crystal, case, theory, remark, result
amorphous gallium zinc oxide with an atomic Ga:Zn ratio of 5:1, "Ga atom (bonded to 4 O at 1.81 to 1.89 Å), defect-free, quenched sample 4", r²SCAN with semicore states, such values missed their lab check; a learned potential made the glass, NQCC C_Q for Ga-71 -19.5 MHz
"amorphous mixed oxide of indium, gallium and zinc in the atomic proportions 1:2:1", "Ga atom (bonded to 4 O; 3.43 Å from the defect) at interstitial H (charge -1; as H on metal; nearest metals Ga at 1.5 Å, Zn at 2.3 Å, Ga at 3.1 Å, Ga at 3.2 Å and Ga at 3.2 Å)", r²SCAN, such values missed their lab check; a learned potential made the glass; usually not the lowest form at this charge, NQCC C_Q for Ga-71 14.2 MHz; quadrupolar asymmetry 0.56
"amorphous mixed oxide of indium, gallium and zinc in the atomic proportions 1:4:1", "Ga atom (bonded to 4 O; 3.91 Å from the defect) at an O vacancy (charge 0; the missing O was bonded to 1 In and 2 Ga; nearest metals In at 1.2 Å, Ga at 1.6 Å, Ga at 3.2 Å, Ga at 3.3 Å and Ga at 3.4 Å)", r²SCAN, such values missed their lab check; a learned potential made the glass; includes a lasting rearrangement of the glass, NQCC C_Q for Ga-71 -18.5 MHz; quadrupolar asymmetry 0.10
amorphous In-Ga-Zn oxide (In:Ga:Zn = 3:2:1), "Ga atom (bonded to 4 O at 1.83 to 1.95 Å), defect-free, quenched sample 8", LAK on r²SCAN geometries, such values missed their lab check; a learned potential made the glass, NQCC C_Q for Ga-71 23.9 MHz
amorphous indium gallium oxide with an atomic In:Ga ratio of 1:1, "Ga atom (bonded to 4 O; 1.79 Å from the defect) at an O vacancy (charge +2; the missing O was bonded to 1 In and 2 Ga; nearest metals Ga at 1.7 Å, Ga at 1.8 Å, In at 2.1 Å, Ga at 2.9 Å and Ga at 3.2 Å)", HSE06 on r²SCAN geometries, such values missed their lab check; a learned potential made the glass; includes a lasting rearrangement of the glass, NQCC C_Q for Ga-71 -12.8 MHz
amorphous In-Ga oxide (In:Ga = 1:2), "Ga atom (bonded to 4 O; 3.83 Å from the defect) at an O vacancy (charge +2; the missing O was bonded to 3 Ga; nearest metals Ga at 2.0 Å, Ga at 2.1 Å, Ga at 2.2 Å, In at 3.2 Å and Ga at 3.7 Å)", r²SCAN, such values missed their lab check; a learned potential made the glass; includes a lasting rearrangement of the glass, NQCC C_Q for Ga-71 -15.5 MHz; quadrupolar asymmetry 0.65
"amorphous mixed oxide of indium, gallium and zinc in the atomic proportions 4:1:1", "Ga atom (bonded to 5 O at 1.83 to 2.14 Å), defect-free, quenched sample 7", LAK on r²SCAN geometries, such values missed their lab check; a learned potential made the glass, NQCC C_Q for Ga-71 -15.2 MHz
amorphous gallium zinc oxide with an atomic Ga:Zn ratio of 2:1, "Ga atom (bonded to 4 O; 3.96 Å from the defect) at interstitial H (charge -1; as a hydroxyl; nearest metals Ga at 2.4 Å, Ga at 2.4 Å, Ga at 2.6 Å, Ga at 2.9 Å and Ga at 3.0 Å)", HSE06 on r²SCAN geometries, such values missed their lab check; a learned potential made the glass; metals trap two of the electrons; includes a lasting rearrangement of the glass, NQCC C_Q for Ga-71 8.9 MHz
amorphous In-Ga-Zn oxide (In:Ga:Zn = 2:1:2), "Ga atom (bonded to 5 O; to 4 O without the defect; 2.77 Å from the defect) at an O vacancy holding one H (charge +1; as H on metal; the missing O was bonded to 2 Ga and 1 Zn; nearest metals Ga at 1.7 Å, Zn at 2.1 Å, Ga at 2.8 Å, Zn at 2.9 Å and In at 3.4 Å)", LAK on r²SCAN geometries, "such values missed their lab check; a learned potential made the glass; includes a lasting rearrangement of the glass; the sign means little, as η is near 1", NQCC C_Q for Ga-71 -22.4 MHz
amorphous gallium zinc oxide with an atomic Ga:Zn ratio of 1:1, "Ga atom (bonded to 5 O; to 4 O without the defect; 2.68 Å from the defect) at an O vacancy (charge +2; the missing O was bonded to 1 Ga and 2 Zn; nearest metals Zn at 1.9 Å, Ga at 2.4 Å, Zn at 2.4 Å, Ga at 2.7 Å and Zn at 2.8 Å)", HSE06 on r²SCAN geometries, such values missed their lab check; a learned potential made the glass, NQCC C_Q for Ga-71 -14.3 MHz
amorphous In-Ga oxide (In:Ga = 1:5), "Ga atom (bonded to 4 O; 3.99 Å from the defect) at an O vacancy holding one H (charge +1; as H on metal; the missing O was bonded to 1 In and 2 Ga; nearest metals Ga at 2.0 Å, In at 2.1 Å, Ga at 3.0 Å, Ga at 3.1 Å and Ga at 3.6 Å)", r²SCAN, such values missed their lab check; a learned potential made the glass, NQCC C_Q for Ga-71 22.1 MHz; quadrupolar asymmetry 0.60
"amorphous mixed oxide of indium, gallium and zinc in the atomic proportions 1:3:2", "Ga atom (bonded to 4 O; 3.74 Å from the defect) at an O vacancy (charge +2; the missing O was bonded to 2 Ga and 1 Zn; nearest metals Ga at 1.9 Å, Zn at 2.1 Å, Ga at 2.6 Å, Ga at 3.2 Å and Zn at 3.3 Å)", LAK on r²SCAN geometries, such values missed their lab check; a learned potential made the glass, NQCC C_Q for Ga-71 17.7 MHz
amorphous Ga2O3, "Ga atom (bonded to 5 O; to 4 O without the defect; 2.60 Å from the defect) at interstitial H (charge -1; as a hydroxyl; nearest metals Ga at 2.4 Å, Ga at 2.5 Å, Ga at 2.6 Å, Ga at 2.6 Å and Ga at 2.9 Å)", r²SCAN, such values missed their lab check; a learned potential made the glass; metals trap two of the electrons; includes a lasting rearrangement of the glass, NQCC C_Q for Ga-71 -14.0 MHz; quadrupolar asymmetry 0.57
"amorphous mixed oxide of indium, gallium and zinc in the atomic proportions 2:3:1", "Ga atom (bonded to 5 O; 3.77 Å from the defect) at an O vacancy holding one H (charge +1; as H on metal; the missing O was bonded to 1 In and 2 Ga; nearest metals Ga at 1.8 Å, In at 2.2 Å, Ga at 2.5 Å, Ga at 3.4 Å and Ga at 3.8 Å)", HSE06 on r²SCAN geometries, such values missed their lab check; a learned potential made the glass, NQCC C_Q for Ga-71 -36.3 MHz
amorphous InGaZnO4, "Ga atom (bonded to 4 O; 3.91 Å from the defect) at an O vacancy with one H 3.4 Å away (charge -1; as H on metal; the missing O was bonded to 3 In and 1 Ga; the metals nearest to the vacant site are Ga at 1.5 Å, Zn at 1.9 Å, Ga at 2.2 Å, Zn at 3.2 Å and Ga at 3.3 Å)", HSE06 on r²SCAN geometries, "such values missed their lab check; a learned potential made the glass; metals trap two of the electrons, and in HSE06 such forms are almost never as stable as charge +1", NQCC C_Q for Ga-71 22.5 MHz
"amorphous mixed oxide of indium, gallium and zinc in the atomic proportions 1:3:6", "Ga atom (bonded to 4 O; 3.30 Å from the defect) at an O vacancy holding one H (charge -1; as H on metal; the missing O was bonded to 2 Ga and 1 Zn; nearest metals Ga at 1.7 Å, Zn at 1.9 Å, Ga at 2.5 Å, Zn at 3.2 Å and Ga at 3.3 Å)", r²SCAN, "such values missed their lab check; a learned potential made the glass; it may ionize in a larger cell; metals trap two of the electrons, and in HSE06 such forms are almost never as stable as charge +1", NQCC C_Q for Ga-71 10.2 MHz; quadrupolar asymmetry 0.87